Computed values

1. wet-etch step in which aqueous OH⁻ breaks the Si-Ge bond of the SiGe cluster model SiF₃-Ge(GeH₃)₃, 3 further explicit waters, etchant at 1 mol/L, associative path: ωB97M-V/C-PCM//B3LYP-D4 (remark: this method missed its lab check) Gibbs free energy of INT4 relative to the separated reactants (bond broken, new group on the centre) at 25 °C -60.7 kJ mol⁻¹, free energy of the product complex with respect to the isolated reactants at 25 °C -154.3 kJ mol⁻¹